Calculated properties

When the vapor-phase oxidative addition (OA) step Ru(CO)4 + CH4 → RuH(CH3)(CO)4 is calculated with ωB97X-D3(BJ), the entropy of the singlet transition state relative to the separated reactants at 298 K and 1 bar is -135.7 J/(mol K) and the change in zero-point energy on going from the free reactants to the singlet transition state is -1.6 kJ/mol.
We ran harmonic transition-state theory on RPBE//rev-vdW-DF2 on the reaction BHOH* → BH* + OH* on W(110) and found that its 200 °C forward rate constant, log10(k/s⁻¹) is 0.2, its 300 °C forward rate constant, log10(k/s⁻¹) is 2.3, its 400 °C forward rate constant, log10(k/s⁻¹) is 3.9 and its common logarithm of the rate constant of the back reaction in s⁻¹ per site, at 300 °C and unit coverages is 3.6.